Calculations on tetragonal Ga<sub>2</sub>AlZr (P4/mmm) (constrained to the ZrZnGa<sub>2</sub> lattice) with BEEF-vdW yield a density of states N(E) averaged over approximately E<sub>F</sub> ± 0.2 eV of 0.456 states/eV per atom and a Fermi-surface average of v<sub>F</sub> of 7.022 10⁵ m/s.
With rSCAN, we obtain for Al3BN2Sb2 (Cm) a density of states N(E) averaged over approximately E<sub>F</sub> ± 0.2 eV of 0.207 states/eV per atom.
With HSE, we obtain for trigonal RuNb<sub>2</sub> (P-3m1) a second-order elastic constant C<sub>33</sub> of 348.8 GPa, a second-order elastic constant C<sub>44</sub> of 133.6 GPa, an isotropic Poisson ratio (VRH) of 0.310, a longitudinal sound velocity v<sub>l</sub> (polycrystalline) of 6.206 km/s, a polycrystalline shear wave velocity of 3.253 km/s and a Θ<sub>D</sub> (elastic) of 428.9 K.
Calculations on tetragonal Fe<sub>2</sub>TaZr (P4/mmm) with HISS (remark: doubtful) yield a wavenumber of the lowest-lying optical phonon at the Brillouin zone centre (negative if imaginary) of -66.28 cm⁻¹.
With PET-OMat-S (machine-learned potential), we obtain for A15 AuNb<sub>3</sub> (under biaxial strain of -1.5% in the (111) plane) a ΔE vs. the undeformed cell of 1.978 meV per atom and an average in-plane normal stress (+ tensile, − compressive) of -1.341 GPa.
Calculations on monoclinic InPtF<sub>6</sub> (C2/m) with HSE yield a theoretical bandgap energy of 0.0 eV.
With r²SCAN, we obtain for AlB2-type TiB2 (P6/mmm) (remark: doubtful) an unscreened plasma frequency along c of 3.516 eV.
With rVV10, we obtain for NaCl-type LaO (under biaxial strain of +3% in the (001) plane) a density of states N(E) averaged over approximately E<sub>F</sub> ± 0.2 eV of 0.579 states/eV per atom, a Fermi-surface average of v<sub>F</sub> of 6.232 10⁵ m/s, a ΔE vs. the undeformed cell of 23.20 meV per atom and an average in-plane normal stress (+ tensile, − compressive) of 6.761 GPa.
Calculations on tetragonal ordered MgSe<sub>0.25</sub>Te<sub>0.75</sub> (P-4m2) with GGA-PBEsol yield an enthalpy of formation of -0.9 eV/atom.
With LDA, we obtain for tetragonal ZnNa<sub>2</sub>SiSe<sub>4</sub> (I-4) a m<sub>h</sub>* (harmonic average over directions) of 0.461 m_e.
Calculations on rhombohedral CrHf<sub>2</sub>N (R-3m) with LDA yield a theoretical bandgap energy of 0.0 eV.
Calculations on tetragonal PtTa (P4/mmm) with EAM (force field) (remark: doubtful: it relaxed to a cell whose proportions differ from the given one's by over 8%; without LO-TO splitting) yield an ω<sub>max</sub>(Γ) of 136 cm⁻¹.
Calculations on beta-BeO (+4.5% (110) biaxial strain, out-of-plane dimension fixed) with HSE yield a theoretical bandgap energy of 8.2 eV. When unstrained BeO (P63mc) is measured, the band gap is 10.6 eV.
Calculations on cubic CuPdMgGe (F-43m) with GAM yield an enthalpy of formation of -0.3 eV/atom.
With r²SCAN, we obtain for orthorhombic Al<sub>4</sub>Pd<sub>2</sub>Cu (Cmmm) an electron-phonon coupling constant λ of 0.335 and an electron mean free path λ (300 K) of 14.33 nm.
With r²SCAN, we obtain for tetragonal PbMgP<sub>2</sub> (I-42d) a volume per atom of 26 Å^3/atom.
With HSEsol, we obtain for wurtzite BeS (P63mc) (at 1.5 GPa) (remark: without LO-TO splitting) an ω<sub>max</sub>(Γ) of 636 cm⁻¹.
Calculations on orthorhombic BaO<sub>3</sub> (Aea2) with HSE (remark: without LO-TO splitting) yield an ω<sub>max</sub>(Γ) of 966 cm⁻¹.
With PBEsol+D3, we obtain for ZnAlAsSe (R3m) (-1.5% biaxial strain in the (0001) plane, other dimensions held) a theoretical direct band gap of 1.525 eV.
Calculations on tetragonal Pd<sub>2</sub>YMg (P4/mmm) with HSE yield a Θ<sub>D</sub> (elastic) of 275.2 K.
Calculations on tetragonal ordered InAs<sub>0.25</sub>P<sub>0.25</sub>Sb<sub>0.5</sub> (I-4) (ε = +2% along [001], all other strain components zero) with LDA yield a theoretical bandgap energy of 0.0 eV.
Calculations on hexagonal AuHf<sub>4</sub>C<sub>2</sub>As (P-6m2) with optB88-vdW (remark: doubtful: it includes the strain energy of another functional's geometry) yield an enthalpy of formation of -1.0 eV/atom.
Calculations on tetragonal TaScO<sub>4</sub> (I-4m2) with GGA-PBEsol yield a m<sub>h</sub>* (harmonic average over directions) of 1.754 m_e, a G<sub>VRH</sub> of 55.44 GPa, an aggregate Young's modulus Y (VRH) of 150.6 GPa, a second-order elastic constant C<sub>11</sub> of 399.3 GPa and a second-order elastic constant C<sub>12</sub> of 102.1 GPa.
With MACE-MPA-0 (machine-learned potential), we obtain for tetragonal Mn<sub>3</sub>VNb<sub>2</sub> (P4/mmm) (+3% (110) biaxial strain, out-of-plane dimension fixed) a ΔE vs. the undeformed cell of 34.97 meV per atom and an average in-plane normal stress (+ tensile, − compressive) of 12.27 GPa.